hybrid DFT (HSE06) predicts that Pb₂MgSSe₂ (space group #44) (on the lattice of Pb2CdSSe2) has a calculated minimum direct band gap of 1.730 eV.
DFT (r2SCAN) gives Pb2SnS2Te (space group P-3m1) (at 4 GPa) a V/N of 26.6 A^3/atom.
hybrid DFT (HSE06) predicts that MgLaAuGe₂ (space group #119) has a V/N of 21.1 A^3/atom.
BLYP gives Ca3GeO5 (space group P-43m) a lowest q = 0 optical phonon frequency ν_opt (minus sign if imaginary) of 120.6 cm⁻¹, a mean high-frequency relative permittivity of 3.501, a zero-frequency electronic refractive index (directional average) of 1.871 and a ne − no of 0.000.
DFT (PBEsol) predicts that aluminium arsenate (space group #152) (+0.75% biaxial strain in the (0001) plane) has a calculated minimum direct band gap of 4.157 eV.
MACE-MPA-0 (machine-learned potential) predicts that Sr2ScPO6 (space group Fm-3m) (remark: without LO-TO splitting) has a maximum zone-center phonon frequency (no LO-TO splitting) of 725 cm⁻¹.
hybrid DFT (HSE06) predicts that NaCaLaBr6 (space group P3) has a bulk modulus B of 33 GPa.
r2SCAN+SOC predicts that MnRh₂Al₃ (space group #123) (+3% biaxial strain in the (110) plane, other dimensions held) has a magnetic moment per atom of 0.48 μ_B/atom.